First-principles data

formula & symmetry & system & theory & force from third-order IFCs as % of that from second-order IFCs at classical thermal displacements & percent of heat-carrying phonon scattering due to four-phonon processes & tunnelling contribution as a percentage of thermal conductivity \\
\hline
Cu3Au-type Pd3Sn & - & at 300 K & r2SCAN & 19 & 11 & 7 \\
trechmannite AgAsS2 & - & at 300 K & r2SCAN & 21 & 15 & 24 \\
YHSe & P-6m2, hexagonal & at 300 K & r2SCAN & 14 & 12 & 0.00 \\
Ti2S (titanium sulfide) & Pnnm, orthorhombic & at 300 K & r2SCAN & 14 & 5 & 4 \\